compound	case	functional	remark	result
sapphire (Al2O3)	substitutional Hf impurity at the Al site adjacent to a H interstitial, charge 0, C3 symmetry, local vibrational mode: the 2nd highest of 2, 2-fold degenerate	HSE06 at r2SCAN's lattice	-	harm. freq. 1217 cm^-1
Nb(110) with 3.3 F/nm² on the terrace	etch step *NbO + *F → NbOF(g) (the Nb is an adatom, and takes F from the terrace), 1.23 nm² cell	RPBE//r2SCAN+rVV10	not checked against measurements; its electronic state is in doubt	reaction energy excluding product desorption 0.01 eV; ΔE_reaction (product adsorbed, most stable form found) -0.39 eV
V_O with added H near the a-HfO2/a-InGaZnO4 interface	0.0 Å into the amorphous HfO2 from interface 1	HISS	one site in one model; includes a wider rearrangement of the stack; not checked against measurements	detachment energy of hydrogen as a free atom, with the charge state staying at +1 4.60 eV
cyclo[CH2CH2CH2CHCH]_ads → cyclo[CH2CH2CHCHCH]_ads + H_ads at the ruthenium (10-15) surface	-	harmonic transition-state theory on rev-vdW-DF2	this method missed its lab check on barriers	log10(kf/s⁻¹) at 200 °C 12.4; log10(kf/s⁻¹) at 300 °C 12.6; log10(kf/s⁻¹) at 400 °C 12.7; log10 of the reverse rate coefficient in s⁻¹ per surface site at 300 °C, for unit coverages of the reacting species 7.2; log10 of the fraction of gas-phase collisions with the surface that lead to reaction at 300 °C 0.0